DFT results

| Formula | Theory | Remark | Result |
|---|---|---|---|
| one Ga atom on free-standing monolayer 1T-ZrS2 with two S vacancies, one in each face and as close as they can be | r2SCAN+rVV10 | not checked against measurements; may not be converged; the empty opening is metastable; assumes that the spin changes freely | permeation barrier across the sheet, referenced to the landing site 0.39 eV |
| isolated Mn atom on suspended defect-free graphene, strained 2% biaxially in tension | RPBE on r2SCAN+rVV10 geometries | not checked against measurements; assumes that the spin changes freely | permeation barrier across the sheet, referenced to the landing site 7.23 eV |
| one Mg atom on free-standing monolayer 1H-MoTe2 with O in place of one Te of the upper face | r2SCAN+rVV10 | not checked against measurements | through-layer migration barrier for an atom landing on the upper face, relative to its landing site 2.69 eV; permeation barrier through the sheet from the lower side, relative to the adsorption site where the atom lands 1.66 eV |
| 1T-TiS$_2$ monolayer, free-standing, with one top-side S point vacancy and one Re atom | RPBE on r2SCAN+rVV10 geometries | not checked against measurements; a trap on the path costs more to leave | through-layer migration barrier for an atom landing on the upper face, relative to its landing site 0.62 eV; permeation barrier through the sheet from the lower side, relative to the adsorption site where the atom lands 1.11 eV |
| single Sr atom on suspended single-layer 1H-MoTe$_2$ with one V_Te in the top face | RPBE on r2SCAN+rVV10 geometries | not checked against measurements; from below, a trap on the path costs more to leave; assumes that the spin changes freely | through-layer migration barrier for an atom landing on the upper face, relative to its landing site 4.52 eV; permeation barrier through the sheet from the lower side, relative to the adsorption site where the atom lands 2.67 eV |
| one Re atom on free-standing monolayer 1H-MoSe2 with a vacancy of one Mo and all its six Se neighbours | r2SCAN+rVV10 | not checked against measurements; the empty opening is metastable; a trap on the path costs more to leave; leaving the opening costs more | permeation barrier across the sheet, referenced to the landing site 0.76 eV |
| single cadmium adatom on suspended monolayer GaSe without defects | HSE06+rVV10 on r2SCAN+rVV10 geometries | not checked against measurements | permeation barrier across the sheet, referenced to the landing site 2.22 eV |
| one Cs atom on free-standing monolayer 1T-TiS2 with two S vacancies, one in each face and as close as they can be | r2SCAN+rVV10 | not checked against measurements; the empty opening is metastable; assumes that the spin changes freely | permeation barrier across the sheet, referenced to the landing site 3.50 eV |